Ga2PSb (C2/m), (010) surface, 3.7 Å film by DFT-LDA (remark: doubtful: it includes the strain energy of another functional's geometry) => surface energy σ 0.6 J/m²
BNbO4 (F-43m), F substituting for O, 1 in 16 by r2SCAN meta-GGA => substitutional energy 1.5 eV
FeIrCaGe2 (I-4m2), (100) surface plane, 8.1 Å film by PBEsol+DMFT => calculated bandgap energy 0.0 eV
Co4NiCu2 (R-3m) by DFT (PBEsol) => enthalpy of formation 0.0 eV per atom
GaSc4N5 (Immm) by HSE06 hybrid DFT => calculated minimum direct band gap 1.909 eV
Al2CuPt (Fm-3m) by TM => N(E) within ~0.4 eV of E_F 0.214 states/eV per atom
AlGaIn6N8 (Cm) by DFT-LDA => calculated widest band gap in the vicinity of the Fermi level 0.244 eV, calculated E_LUMO − E_HOMO 0.244 eV
TiNiAl2 (P3m1), (11-20) surface, 8.4 Å film by vdW-DF-cx => work function Φ 3.7 eV
Sn2Cu2AuPd (Imma) by PET-OMat-S (machine-learned potential) => polycrystalline transverse sound velocity 1.300 km s⁻¹, Θ_D (elastic) 167.3 K
Na3InSb2 (P21/c), Sn substituting for Sb (site 3 of 4), 1 in 16 by r²SCANh => total spin magnetic moment of the cell 1 μB, max. atomic spin moment m_s 0.283 μB
Ir3Sr2O8 (C2/m), N incorporated on the O sublattice (site 3 of 3), 1 in 16 by r2SCAN meta-GGA => N(E) within ~0.4 eV of E_F 0.307 states/eV per atom, electron spin polarization in an energy window around E_F -17.60 %, total spin magnetic moment of the cell 1.007 μB, max. atomic spin moment m_s 0.447 μB
chalcopyrite SnCdSb2 by DFT-LDA => elastic stiffness c44 27.52 GPa, ν (Hill average) 0.303, isotropic aggregate V_P 3.537 km s⁻¹, polycrystalline transverse sound velocity 1.882 km s⁻¹, Θ_D (elastic) 194.8 K